α-cristobalite SiO2(101) with 2.4 OSiMe3 and 2.4 OH per nm², recoil ejection of Si(CH3)3 from the surface, kick along the outward normal to the group Si(CH3)3 as a whole, which has 1 Si-O bond to the surface and whose Si lies 2.25 Å below the highest atom, 1.63 nm² cell at 0 K, one trajectory after a recoil of 9.128 eV / r²SCAN molecular dynamics / normal translational energy of Si(CH3)3 at t = 11.8 fs: 7.38 eV / normal translational energy of Si(CH3)3 at t = 23.8 fs: 5.38 eV / normal translational energy of Si(CH3)3 at t = 37.3 fs: 3.79 eV / normal translational energy of Si(CH3)3 at t = 55.3 fs: 2.61 eV / normal translational energy of Si(CH3)3 at t = 74.8 fs: 1.96 eV / normal translational energy of Si(CH3)3 at t = 98.8 fs: 1.62 eV